DFT results

compound; symmetry; system; theory; volume [Å³ per atom]
BaTiN2; I-42d; -; r2SCAN-L; 17.0
Ga₂Al₂SbAs₃; #25; -0.75% biaxial strain in the (001) plane; hybrid DFT (HSE06); 24.2